First-principles data

AlGaAsSb (R3m, #160), +3% shear strain between [1-100] and [11-20]
functional: GW (G0W0 from PBE)
remark: doubtful: the step to a band edge, which was taken from another method's bands, may not hold here
calculated band gap: 0.9 eV

AlGaInP<sub>3</sub> (Imm2, #44)
functional: HSE06@PBE
calculated band gap: 2.2 eV

AlTi<sub>3</sub>C<sub>2</sub> (P6<sub>3</sub>/mmc, #194), -3% biaxial strain in the (0001) plane
functional: PBEsol
calculated band gap: 0.0 eV
measured: unstrained AlTi3C2 (MAX phase, P63/mmc): band gap 0 eV (a metal, no gap)

TiZrS<sub>4</sub> (P-3m1, #164), +3% biaxial strain in the (0001) plane
functional: r2SCAN
calculated band gap: 0.3 eV